First-principles data

## InGaZnO4 (P2/m), Sn_Ga-Zn_Ga pair, Ga and Zn ordered in rows, charge +1, spin 1/2, about C1 symmetry, nucleus: In with 6 O at 2.15 to 2.23 Å, 4.64 Å from the atom with the most spin
DFT-HSE06 results
remark: the isotropic part lacks core polarization
isotropic hyperfine coupling constant a_iso for ¹¹⁵In: -17.7 MHz
axial hyperfine parameter b for indium-115 (with A∥ = a + 2b): 0.44 MHz

## bixbyite In2O3 (Ia-3), Ga_In-Mo_In pair, charge +2, spin 1/2, on the In site with 6 O at a mean 2.19 Å and the In site with 6 O at a mean 2.19 Å, about C1 symmetry, nucleus: In with 6 O at 2.11 to 2.30 Å, 3.37 Å from the atom with the most spin
r2SCAN on HSE06 geometries results
remark: the isotropic part lacks core polarization
isotropic hyperfine coupling constant a_iso for ¹¹⁵In: 268 MHz
axial hyperfine parameter b for indium-115 (with A∥ = a + 2b): 4.85 MHz